When monoclinic Lu4B2O9 [P21/c] is calculated with r2SCAN, the volume is 11 Å³/atom.